We ran PBE0 on triclinic Al7InLu8O24 in P-1 and found that its heat of formation is -3.3 eV atom⁻¹.

We ran DFT-r2SCAN on orthorhombic Ga2MnNiRh2 in Immm and found that its heat of formation is -0.6 eV atom⁻¹.

When hexagonal S2V in P-62c is calculated with r2SCAN+rVV10, the heat of formation is -1.0 eV atom⁻¹.

When orthorhombic BGaW in Cmcm is calculated with DFT-r2SCAN, the heat of formation is -0.1 eV atom⁻¹.

When trigonal K2Pt12RbY3 in P-3m1 is calculated with DFT-r2SCAN, the heat of formation is -0.8 eV atom⁻¹.

When trigonal NiPd2Te2 in P321 is calculated with DFT-r2SCAN, the heat of formation is -0.3 eV atom⁻¹.

We ran r2SCAN+U on triclinic CuLiO2 in P-1 and found that its heat of formation is -1.2 eV atom⁻¹.

We ran DFT-r2SCAN on CuPS in Pnma and found that its heat of formation is -0.2 eV atom⁻¹.

When PtZn in I41/amd is calculated with DFT-r2SCAN, the heat of formation is -0.5 eV atom⁻¹.

When monoclinic CuInMg2O16W4 in P2/c is calculated with DFT-HSE06, the heat of formation is -2.1 eV atom⁻¹.

When K2TaNbO6 in Pm is calculated with DFT-r2SCAN, the heat of formation is -2.9 eV atom⁻¹.

We ran DFT-r2SCAN on hexagonal Ge3Ti2Zr3 in P63/mcm and found that its heat of formation is -0.9 eV atom⁻¹.